Computed values

crystal & system & method & remark & thickness below which it is more stable than the α (corundum, R-3c) phase (at that phase's density) [nm] \\
\hline
free film of θ (C2/m) Al2O3 & bare, from bulk and surface energies alone & LDA on r2SCAN+rVV10 geometries & the same calculation in r2SCAN+rVV10 missed its lab check & 2.3 \\